At the transition-state theory on HSE06-D3(BJ)//r2SCAN+rVV10 with a ωB97M-V cluster correction level, the etch step (*O)SiF(CH3)2 + HF(g) + H2O(g) → *OH + H2O(g) + SiF2(CH3)2(g) (HF breaking the last Si-O back bond, with H2O as the proton's relay) on hydroxylated (101) face of α-cristobalite (SiO2) bearing 4.9 Q³ silanols per nm² (1.63 nm² cell) (remark: r2SCAN+rVV10 missed its lab check on barriers; the products lie above the transition state) shows a log10(k/s⁻¹) for barrier crossing from the adsorbed state at 25 °C of -2.3, a log10(k/s⁻¹) for barrier crossing from the adsorbed state at 250 °C of 3.8 and a log10(k/s⁻¹) for barrier crossing from the adsorbed state at 600 °C of 7.0. At the transition-state theory on HSE06-D3(BJ)//r2SCAN+rVV10 with a ωB97M-V cluster correction level, the reaction Si-H* + W(NtBu)2(NMe2)2 → Si-NMe2* + WH(NtBu)2(NMe2) (ligand's swap with surface hydrogen) on Si(100)-(2×1), with one H on each dimer atom (1.18 nm² cell) (remark: not checked against measurements) shows a log10(k/s⁻¹) from the adsorbed state at 100 °C of -0.7, a log10(k/s⁻¹) from the adsorbed state at 200 °C of 2.0, a log10(k/s⁻¹) from the adsorbed state at 300 °C of 3.7 and a log10(k/s⁻¹) from the adsorbed state at 400 °C of 5.0. At the transition-state theory on HSE06-D3(BJ)//r2SCAN+rVV10 with a ωB97M-V cluster correction level, the etch step (*N)2(*NH)Si(OH) + HF(g) + H2O(g) → (*N)2SiF(OH)···*NH2 + H2O(g) (HF adding across the Si-N back bond (to *NH), with H2O as the proton's relay) on (0001) surface of β-Si3N4 terminated by NH2 (6.0 nm⁻²) and NH (6.0 nm⁻²) (1.50 nm² cell) (remark: r2SCAN+rVV10 missed its lab check on barriers; a proton is already shared or passed in the adsorbed state; the products lie above the transition state; this method's largest rise lies between other states) shows a log10(k/s⁻¹) for barrier crossing from the adsorbed state at 25 °C of -9.9 and a log10(k/s⁻¹) for barrier crossing from the adsorbed state at 250 °C of -0.6. At the transition-state theory on HSE06-D3(BJ)//r2SCAN+rVV10 with a ωB97M-V cluster correction level, the etch step (*Ge)GeF3 + HF(g) + H2O(g) → *GeH + GeF4(g) + H2O(g) (HF breaking the last Ge-Ge back bond, with H2O as the proton's relay; once the site has reacted with 2 HF) on Ge(111) with a monolayer of H (one on each outermost Ge atom) (1.25 nm² cell) (remark: r2SCAN+rVV10 missed its lab check on barriers; a barrierless path may exist; a lower path may exist; other bonds change too) shows a log10(k/s⁻¹) for barrier crossing from the adsorbed state at 25 °C of -25.3, a log10(k/s⁻¹) for barrier crossing from the adsorbed state at 250 °C of -9.5 and a log10(k/s⁻¹) for barrier crossing from the adsorbed state at 600 °C of -1.0.